Calculated properties

Pt (I4/mmm), Lu substituting for Pt, 1 in 36 / r²SCAN+SOC (remark: doubtful: it includes the strain energy of another functional's geometry) / substitution energy E_sub -4.0 eV
Hf₂ZrVN₄ (R3m, no. 160), scandium incorporated on the hafnium sublattice (site 2 of 2), 1/8 substitution / PBEsol (remark: doubtful: the cells may differ in a second way, such as a distortion that only some of them made, so their differences needn't come from the stated change) / substitution energy E_sub -1.0 eV